Simulation summary

Cl interstitial in amorphous Ga-Zn-O (Ga:Zn = 5:1), at a site where it rests at charge -1 as a chloride ion, with Cl bonded to Ga at 2.28 Å, Ga at 2.60 Å, Fermi level at the conduction band minimum, against ½Cl2
functional: HISS
remark: a learned potential made the glass; not checked against measurements; one site in one model
formation energy (charge -1): -1.66 eV